Computed values

Within PBEsol on HSE06 geometries, an oxygen–zirconium divacancy (VO–VZr) in monoclinic hafnium zirconate (HfZrO4) [Pc] (spin-1/2 center of approximate C1 symmetry in the -3 charge state, on the O site bonded to 1 Hf and 2 Zr (mean bond length 2.11 Å), polar o-phase, Hf and Zr ordered on alternate (001) planes) is found to have a total spin population on the Hf atoms of 0.33 electrons, a total spin population on the O atoms of 0.36 electrons and a total spin population on the Zr atoms of 0.31 electrons.
Within rev-vdW-DF2//r2SCAN+rVV10, the reaction Mo(CO)6 → Mo(CO)5* + CO* at a full inhibitor layer of methanesulfonic acid (bound by MeSO3H → CH3SO3* + ½ H2; 6.1 per nm²) on bare W(110) (1.48 nm² cell) (remark: not checked against measurements; from a constrained structure, not a true saddle) is found to have an energy of the transition state with respect to the separated reactants of 7.66 eV, an activation barrier from the adsorbed state of 7.95 eV and an E_TS(inhibited) − E_TS(uninhibited), each at its best site of 12.50 eV.
the reaction Cu(hfac)(vtms)* → Cu(CF3C(O)CC(CF3)O)(vtms)* + H* on Al-terminated θ-CuAl2(001) (hfac: hexafluoroacetylacetonate, vtms: vinyltrimethylsilane, SiC5H12) was studied in optB88-vdW//rev-vdW-DF2 (remark: this method puts whole depositions too far uphill), where its ΔE_r (each adsorbed species calculated separately) equals 0.22 eV.
An O atom (bonded to 1 Ga and 3 Zn; 3.77 Å from the defect) at interstitial H (charge -1; as H on metal; nearest metals In at 1.8 Å, Zn at 2.0 Å, In at 2.2 Å, In at 2.7 Å and Zn at 2.8 Å) in glassy InGaZnO4 was studied in HSE06 on r2SCAN geometries (remark: such values missed their lab check; a learned potential made the glass; usually not the lowest form at this charge), where its ¹⁷O QCC (C_Q) equals -1.58 MHz.
body-centered cubic elemental lithium (r2SCAN-optimized geometry) was studied in HSE06, where its Sharvin conductance per unit area through the (001) plane equals 0.775 ×10¹⁵ S/m², its Sharvin conductance per unit area through the (110) plane equals 0.769 ×10¹⁵ S/m² and its Sharvin conductance per unit area through the (111) plane equals 0.791 ×10¹⁵ S/m².
the gas-phase ion-pair formation e⁻ + InMe2(OPh) → InMe(OPh)⁺ + CH3⁻ + e⁻ was studied in B2GP-PLYP-D3(BJ)//ωB97X-D3(BJ) (remark: not checked against measurements), where its 0 K thermochemical limit for the reaction equals 9.31 eV.
Ni migration by the vacancy mechanism in Cu [Fm-3m] (on Cu's site, paired with a vacancy of Cu) was studied in PBEsol on r2SCAN geometries (remark: the same calculation in r2SCAN missed its lab check on differences between solutes), where its activation energy for diffusion including vacancy formation, thermal equilibrium vacancies equals 2.43 eV and its activation energy of diffusion at a fixed vacancy concentration equals 1.18 eV.
O3 on unpassivated CoSi2(111), Si-Co-Si trilayer-terminated (non-dissociative adsorption, θ = 0.91 nm⁻²) was studied in r2SCAN+rVV10 (remark: at best metastable, as a reacted form is lower in r2SCAN+rVV10), where its substrate deformation energy E_def,sub equals 0.37 eV, its ΔE_def of the adsorbate equals 2.32 eV, its adsorbate-surface interaction energy E_int at the adsorbed geometry equals -6.52 eV, its nonlocal correlation contribution to the adsorption energy (dispersion) equals -0.23 eV, its change in zero-point energy upon adsorption equals 0.03 eV and its highest harmonic vibrational frequency of the adsorbate equals 742 cm⁻¹.
the elementary step CHCHCHCH* + * → CHCHCHC* + H* on Ru(0001) was studied in r2SCAN+rVV10//rev-vdW-DF2 (remark: the same calculation in rev-vdW-DF2 missed its lab check), where its forward activation barrier from the adsorbed reactant equals 0.23 eV.
HI(ads) on β-Mo2N(001) (Mo/N-term.) was studied in r2SCAN+rVV10//rev-vdW-DF2 (remark: the same calculation in rev-vdW-DF2 missed its lab check on binding energies), where its adsorption free energy in the harmonic approximation at 200 °C and 10 Pa equals 0.19 eV, its adsorption free energy in the harmonic approximation at 300 °C and 10 Pa equals 0.41 eV and its adsorption free energy in the harmonic approximation at 400 °C and 10 Pa equals 0.62 eV.
Within PBEsol on r2SCAN+rVV10 geometries, a shorted capacitor of polar (Pca21) Hf0.5Zr0.5O2 (001) between W(110) electrodes (8 cation planes thick, ordered alloy, bcc W strained to fit the film, abrupt single-domain model, polarization counted from cubic fluorite, with 1/2 O removed and 1/2 F added for each outermost cation at its top interface, polarized toward the top interface) (remark: not checked against measurements; includes any change in the interface's reconstruction) is found to have an energy change from the stoichiometric interface (relative to O2 and F2 at 0 K, uncorrected) of 0.41 eV per O replaced.
Mo_5 cluster supported on a MoS2 monolayer (most stable structure located, not reacted with the substrate) was studied in r2SCAN+rVV10 (remark: this method missed its lab check; rests on an intact structure that is metastable against reacting with the surface), where its E_b/n relative to isolated adatoms (positive = attractive) equals 2.04 eV, its adatom detachment energy (one atom, final state an isolated adatom) equals 2.93 eV, its energy per metal atom referenced to the bulk phase of the metal equals 2.79 eV, its energy released per atom on forming the adsorbed cluster from free gas-phase atoms (positive if exothermic) equals 3.19 eV and its E_frag (3 + 2 atoms, fragments adsorbed) equals 4.17 eV.
H_i near the a-ZrO2/a-Al2O3 interface (d = 1.7 Å from interface 1 into a-Al2O3, bonding: 1 O (q = +1), 1 Al (q = -1), E_F = VBM of a-ZrO2, reference: molecular H2) was studied in HSE06 (remark: one site in one model; not checked against measurements), where its defect formation energy in charge state +1 equals -3.24 eV and its defect formation energy in charge state -1 equals 4.39 eV.
Within CCSD(T)//ωB97X-D3(BJ), gaseous SiCl3Br (name: bromotrichlorosilane) is found to have a vertical ionization energy of 11.35 eV and an adiabatic IP of 10.92 eV.
Within r2SCAN+rVV10//rev-vdW-DF2, the reaction C2H2* → CHC* + H* on Rh(111) precovered with 4.0 CH3C per nm² (1.01 nm² cell) (remark: not checked against measurements; the slab's lower magnetic state isn't used) is found to have a ΔE_r (each adsorbed species calculated separately) of 0.21 eV.
The reaction Si-O + H2S → Si-SH + H-O of one molecule with one Si-O bond in organosilicate glass (SiCOH) with CH3/Si = 2/3 (Si27C18O45H54 model) (representative scissile bond of 1.63 Å, attacked Si center bearing 3 O and 1 C, departing O 2-fold coordinated by Si with a bond angle of 148°) was studied in rev-vdW-DF2 on r2SCAN+rVV10 geometries (remark: not checked against measurements; the glass is a bond-switching model), where its initial-state energy (molecule next to the bond) referenced to the free gas and the bare glass equals 0.06 eV.
Within vdW-DF2, HfCp(NMe2)3 adsorbed on bare RuO2(110) (non-dissociative adsorption, θ = 0.85 nm⁻²) (remark: at best metastable, as a reacted form is lower in r2SCAN+rVV10) is found to have a shortest adsorbate–surface Hf–O distance of 2.17 Å.
The reaction O-H* + MoO2Cl2 → O-MoO2Cl* + HCl at a full inhibitor layer of phenol (bound by phenol + OH* → C6H5O* + H2O; 3.6 per nm²), less one molecule per cell, on amorphous Al2O3 surface bearing 7.2 OH groups per nm² (cell footprint 1.11 nm²) was studied in rev-vdW-DF2//r2SCAN+rVV10 (remark: not checked against measurements; one patch of a glass that a learned potential made; the slab has a lower form), where its energy of the transition state with respect to the separated reactants equals 0.00 eV, its activation barrier from the adsorbed state equals 1.04 eV, its energy change of reaction from isolated reactants to adsorbed products equals -0.38 eV and its overall reaction energy, separated reactants to separated products equals -0.03 eV.
A surface Hf atom (bonded to 6 O, and to O of the adsorbate; 1.6 Å below the adsorbate-free surface's top heavy atom; one of 2 alike) beside the adsorbed product of the step O-H* + Ti(OiPr)4 → O-Ti(OiPr)3* + iPrOH on HfO2(-111) (monoclinic, hydroxylated, 2.3 terminal OH nm⁻² + 2.3 bridging OH nm⁻²) (adsorbed at an areal density of 0.76/nm²) was studied in PBEsol ΔSCF on r2SCAN+rVV10 geometries (remark: its lab check passed, but had no case like this; its calibration, in a metal, may not carry over; the product may have lower forms; less sure for a transition metal in a compound), where its BE(Hf 4f7/2) relative to E_vac of the surface prior to adsorption (single-line experimental calibration) equals 21.07 eV.
Within r²SCAN, the Σ11 (113)[1-10] symmetric tilt grain boundary in diamond-cubic Ge (remark: from thin grains and few k-points, so it can be tenths of an eV off) is found to have an E_HO − E_VBM(bulk) of -0.14 eV and a lowest empty level relative to the bottom of the bulk conduction band of -0.03 eV.
the attack of HF in water that breaks the Si-Si bond of SiH2(OH)-Si(GeH3)3 (a model cluster for SiGe) (plus 3 explicit H2O, etchant conc. 1 M, proceeding associatively) was studied in ωB97M-V/SMD//B3LYP-D4 (remark: this method missed its lab check; the change with temperature is unreliable), where its Gibbs free energy barrier at 80 °C (largest rise from the reactants or any preceding minimum) equals 72.0 kJ/mol and its decadic logarithm of the Eyring–Polanyi rate per bond in s⁻¹ at 80 °C with etchant at 1 mol dm⁻³ equals 2.2.
the surface dissociation step AlF2I* + * → AlFI* + F* on Al/Rh-terminated RhAl(110) was studied in optB88-vdW//rev-vdW-DF2 (remark: the same calculation in rev-vdW-DF2 missed its lab check; a pose with a barely broken bond is lower), where its forward activation barrier from the adsorbed reactant equals 0.61 eV.
A Zn atom (bonded to 4 O; 3.54 Å from the defect) at an O vacancy (charge 0; the missing O was bonded to 1 In, 1 Ga and 2 Zn; nearest metals Ga at 1.5 Å, Zn at 1.5 Å, Zn at 2.3 Å, In at 2.7 Å and Ga at 3.4 Å) in amorphous In-Ga-Zn-O (In:Ga:Zn = 1:3:2) was studied in HSE06 on r2SCAN geometries (remark: such values missed their lab check; a learned potential made the glass), where its zinc-67 quadrupolar coupling C_Q equals 18.8 MHz.
Within HSE06 on r2SCAN+rVV10 geometries, perovskite SrTiO3 with 3 La for Sr and 3 Al for Ti in 8 formula units (one quasi-random cell, stress-free) (remark: not checked against measurements) is found to have a total energy minus the combined energy of 0.625 SrTiO3 and 0.375 LaAlO3, each in the perovskite structure of 44.5 meV per formula unit.
Within HSE06, 6.25 cat% La-doped polar orthorhombic ZrO2 (Pca21) with charge-compensating vacancies on 1.56% of the oxygen sites and dopants sequentially filling neighboring cation layers perpendicular to the c axis (Zr30La2O63 supercell, zero stress) (remark: not checked against measurements) is found to have a B_VRH of 191 GPa and a G_VRH of 96 GPa.
Within PBEsol + Boltzmann transport, adatom-roughened OsAl(110) (CsCl prototype, host atoms on random lattice sites, θ = 0.5 ML) (average of 2 samples, 102 Å² surface supercell) (remark: the same calculation in r2SCAN missed its lab check on pure metals; the bare face reconstructs in this cell) is found to have a non-specularity 1 − p of electron scattering (0 if specular) of 0.777, a resistivity increase due to surface scattering times film thickness, per surface, for thick films, averaged over the direction of current flow of 8.43 μΩ cm nm, a dρ/d(1/t) per surface in the thick-film limit, J ∥ [001] of 4.64 μΩ cm nm and a dρ/d(1/t) per surface in the thick-film limit, J ∥ [1-10] of 12.25 μΩ cm nm.
tetragonal (P42/nmc) ZrO2 with Ce on 25% of the cation sites (stress-free, one quasi-random Zr24Ce8O64 cell) was studied in HSE06 (remark: not checked against measurements), where its shortest edge length of the pseudo-cubic unit cell equals 5.159 Å, its middle pseudocubic lattice parameter equals 5.166 Å and its longest pseudocubic lattice parameter equals 5.272 Å.
Within HSE06, O_i defect in amorphous Ga-Zn oxide, cation ratio Ga:Zn = 2:1 (site whose relaxed geometry at charge 0 is a peroxide anion, neighbors Ga at 2.04 and 2.21 Å for one O, Zn at 1.94 Å and Ga at 2.03 Å for its partner, E_F at the bottom of the conduction band, ½O2 as reference) (remark: a learned potential made the glass; not checked against measurements, and a related check on crystals missed; one site in one model) is found to have a formation energy in charge state 0 of 1.22 eV and a formation energy in charge state -2 of -2.24 eV.
The reaction Ru(tmm)(CO)3 → Ru(tmm)(CO)2* + CO (Ru(tmm)(CO)3 = tricarbonyl(trimethylenemethane)ruthenium) at a full inhibitor layer of (tert-butyl)(dimethylamino)dimethylsilane (bound by SiMe2(tBu)(NMe2) + H* → SiC6H15* + C2H7N; 2.1 per nm²) on amorphous SiO2 surface bearing 4.1 OH groups per nm² (cell footprint 1.45 nm²) was studied in HSE06-D3(BJ)//r2SCAN+rVV10 (remark: not checked against measurements; from a constrained structure, not a true saddle; one patch of a glass that a learned potential made; the slab has a lower form), where its energy of the transition state with respect to the separated reactants equals 1.55 eV, its activation barrier from the adsorbed state equals 2.23 eV and its E_TS(inhibited) − E_TS(uninhibited), each at its best site equals 0.61 eV.
gaseous LiCp (name: (cyclopentadienyl)lithium) was studied in ωB97M-V//ωB97X-D3(BJ), where its cation relaxation energy (E_relaxed − E_neutral geometry) equals -0.36 eV.
Within rev-vdW-DF2//r2SCAN+rVV10, the reaction HCl(g) → Cl(surface) + 1/2 H2(g) on Al(111) surface carrying 7.3 adsorbed chlorine atoms per nm², with no termination before adsorption (simulation cell with a 0.83 nm² cross-section parallel to the surface) (remark: r2SCAN+rVV10 missed its lab check; a rebuilt layer, which a real surface needn't reach) is found to have a mean ΔE_rxn from zero up to this coverage of -1.35 eV.
Within PBEsol ΔSCF on r2SCAN+rVV10 geometries, a Cl atom (in Cl4Ta; bonded to Ta, and to 2 Mo of the surface; one of 2 alike) of the adsorbed product of the step TaCl5 → TaCl4* + Cl* on clean Mo(110) (adsorbed at an areal density of 0.89/nm²) (remark: its lab check passed, but had no case like this; the product may have lower forms) is found to have a Cl 2p3/2 core-electron binding energy (CEBE) from E_F on a scale anchored to one measured line of 199.27 eV.